When the (100) surface of Ba2MgTeO6 (Fm-3m) (ending in half a plane of Ba over O) is calculated with r²SCAN, the displacement of surface barium atoms away from the middle of the slab is -0.19 angstrom.

When the (10-11) surface of Ba2SrO3 (P-3m1) (ending in half a plane of O over Ba, O and Sr) is calculated with r²SCAN, the displacement of surface oxygen atoms away from the middle of the slab is -0.17 angstrom.

When a Cr2ThGe2(001) slab (I4/mmm) (outermost layer half a layer of Th, subsurface Ge) is calculated with r²SCAN, the displacement of surface thorium atoms away from the middle of the slab is -0.43 angstrom.

We ran r²SCAN on a LaSi5(100) slab (C2/m) (outermost layer Si, subsurface Si and Si) and found that its displacement of surface silicon atoms away from the middle of the slab is -0.56 angstrom.

We ran r²SCAN on the (10-1) surface of KCrP2S7 (C2) (ending in S over S, P, S, KCrS3, S and P) and found that its displacement of surface sulfur atoms away from the middle of the slab is 0.64 angstrom.

When a Cr2CeSi2C(101) slab (P4/mmm) (outermost layer half a layer of CrC, subsurface Si) is calculated with r²SCAN, the displacement of surface chromium atoms away from the middle of the slab is -0.09 angstrom and the displacement of surface carbon atoms away from the middle of the slab is -0.06 angstrom.

We ran r²SCAN on the (101) surface of YPtAl (Pnma) (ending in YPt over Y) and found that its displacement of surface platinum atoms away from the middle of the slab is -0.28 angstrom and its displacement of surface yttrium atoms away from the middle of the slab is -0.07 angstrom.

We ran r²SCAN on a CaN(001) slab (C2/m) (outermost layer Ca, subsurface N) and found that its displacement of surface calcium atoms away from the middle of the slab is -0.11 angstrom.

We ran r2SCAN+U on a platinum cobalt oxide delafossite(10-11) slab (outermost layer half a layer of Co, subsurface O) and found that its displacement of surface cobalt atoms away from the middle of the slab is -0.25 angstrom.

When a tetragonal zircon bismuth orthovanadate(110) slab (outermost layer 2 O, subsurface BiV) is calculated with r²SCAN, the displacement of surface oxygen atoms away from the middle of the slab is -0.03 angstrom.

We ran r²SCAN on a ψ-In2Au3(0001) slab (outermost layer In, subsurface Au) and found that its displacement of surface indium atoms away from the middle of the slab is 0.08 angstrom.

We ran r²SCAN on a Rh3PrC(111) slab (Pm-3m) (outermost layer half a layer of C, subsurface PrRh3) and found that its displacement of surface carbon atoms away from the middle of the slab is -0.75 angstrom.

We ran r²SCAN on a PtRh2Ti3(110) slab (Cmmm) (outermost layer half a layer of Pt, subsurface Ti) and found that its displacement of surface platinum atoms away from the middle of the slab is -0.22 angstrom.

We ran r2SCAN+rVV10 on a palladium thiophosphate(0001) slab (P-3m1) (outermost layer S, subsurface P) and found that its displacement of surface sulfur atoms away from the middle of the slab is 0.00 angstrom.

When a CuY2O4(111) slab (Cmce) (outermost layer half a layer of O, subsurface 2 Y) is calculated with r²SCAN, the displacement of surface oxygen atoms away from the middle of the slab is -0.19 angstrom.

We ran r²SCAN on a Mn2Nb(10-10) slab (P63/mmc) (outermost layer Mn, subsurface 2 Nb) and found that its displacement of surface manganese atoms away from the middle of the slab is 0.12 angstrom.